Compound, Symmetry, Case, Method, Remark, Surface energy [J/m²], measured
BaIn4(100) slab, I4/mmm, 7.4 Å thick, GGA-PBE, doubtful: it includes the strain energy of another functional's geometry, 0.42, -
ZnSe(110) slab, -, 12.0 Å thick, GGA-PBE, -, 0.32, "surface energy = 0.6 J/m² ((110) face, fracture energy, fracture experiments)"